{"formula": "TlScS2", "sg": "P6_3/mmc, No. 194", "xc": "HSE06+SOC", "intrinsic a-axis conductivity per unit relaxation time (σ_a/τ) at T = 900 K [×10¹⁸ per Ω m s]": 0.0028, "σ_c/τ (undoped, 900 K) [×10¹⁸ per Ω m s]": 0.0066}
{"formula": "CoGaV3Se8", "sg": "R3m, No. 160", "case": "at a temperature of 600 K", "xc": "r2SCAN", "50% quantile of the κ_L-weighted phonon frequency distribution [cm^-1]": 43, "90% quantile of the κ_L-weighted phonon frequency distribution [cm^-1]": 71}
{"formula": "bixbyite-type dithulium trisulfide", "xc": "r2SCAN", "gravimetric heat capacity at constant volume (298 K) [J g⁻¹ K⁻¹]": 0.265}
{"formula": "LuAsSe", "sg": "Pnma, No. 62", "xc": "r2SCAN+SOC", "remark": "The undoped crystal's own electrons and holes change the coefficient by 10 μV/K or more up to 10¹⁹ per cm³ at 300 K, up to 10²⁰ at 600 K and up to 10²⁰ at 900 K, and the second set's often at heavier doping and lower temperature too. Those values, of which some even have their sign reversed, hang on the gap, and on giving electrons and holes the same relaxation time. r2SCAN usually makes a gap too narrow", "S (undoped, 300 K) [μV K⁻¹]": -40, "S (undoped, 600 K) [μV K⁻¹]": -79, "S (undoped, 900 K) [μV K⁻¹]": -107}
{"formula": "LaTaN3", "sg": "Cm, No. 8", "xc": "r2SCAN", "maximum polar-mode LO frequency ω_LO [cm^-1]": 869}
{"formula": "Al2CO", "sg": "P-4m2", "case": "at 300 K", "xc": "r2SCAN", "phonon thermal conductivity along the a axis [W/mK]": 58, "κ_L along b [W/mK]": 58, "lattice thermal conductivity κ_l in the c direction [W/mK]": 36}
{"formula": "CrSiF6", "sg": "P-1, No. 2", "case": "at a temperature of 600 K", "xc": "r2SCAN+U", "frequency ω at which the normalized cumulative κ_L of 100 nm grains reaches 50% [cm^-1]": 75, "frequency ω at which the normalized cumulative κ_L of 100 nm grains reaches 90% [cm^-1]": 663}
{"formula": "cubic caesium lead fluoride", "case": "holes in the valence band", "xc": "r2SCAN+SOC", "thermopower at 600 K for a doping level of 1e+18 cm⁻³ [μV K⁻¹]": 449, "thermopower at 600 K for a doping level of 1e+19 cm⁻³ [μV K⁻¹]": 256, "thermopower at 600 K for a doping level of 1e+20 cm⁻³ [μV K⁻¹]": 97}
{"formula": "BaYCuTe3", "sg": "Cmcm, No. 63", "case": "at a temperature of 300 K", "xc": "r2SCAN+rVV10", "a-axis lattice thermal conductivity of a single 100 nm grain [W/mK]": 2.0, "single-grain lattice thermal conductivity κ_l (b axis, 100 nm grain) [W/mK]": 0.70, "κ_L along c in a single 100 nm grain [W/mK]": 1.1}
{"formula": "Fe2ZrO5", "sg": "Cmcm, No. 63", "case": "at a temperature of 600 K", "xc": "r2SCAN+U", "median phonon mean free path for heat conduction [nm]": 27, "median speed of heat-carrying phonons [km s⁻¹]": 3.3, "median lifetime of the phonons responsible for heat conduction [ps]": 6.4}
{"formula": "Cu2HfS3", "sg": "P21/m", "xc": "r2SCAN", "maximum polar-mode LO frequency ω_LO [cm^-1]": 401}
{"formula": "Ag3HfF7", "sg": "Cm, No. 8", "xc": "r2SCAN", "average volume per atom [Å³/atom]": 14.4}
{"formula": "CaAl2SiO6", "sg": "Cc, No. 9", "xc": "r2SCAN", "mean on-site interatomic force constant (IFC) for Ca [N/m]": 145, "mean on-site interatomic force constant (IFC) for Al [N/m]": 388, "mean on-site interatomic force constant (IFC) for Si [N/m]": 728, "mean on-site interatomic force constant (IFC) for O [N/m]": 312}
{"formula": "AgNbO3 (silver metaniobate)", "sg": "Cmcm, No. 63", "xc": "r2SCAN", "E_f [eV/atom]": -2.07}
{"formula": "Bi2ZnMnO6", "sg": "P4mm, No. 99", "xc": "r2SCAN+U", "remark": "has imaginary modes", "maximum imaginary frequency in the phonon spectrum (given as negative) [cm^-1]": -150, "max. phonon frequency [cm^-1]": 718, "highest Γ-point LO phonon wavenumber [cm^-1]": 715}
{"formula": "BaGeTeO6", "sg": "P-6c2, No. 188", "case": "at a temperature of 600 K", "xc": "r2SCAN", "frequency ω at which the normalized cumulative κ_L of 100 nm grains reaches 50% [cm^-1]": 81, "frequency ω at which the normalized cumulative κ_L of 100 nm grains reaches 90% [cm^-1]": 300}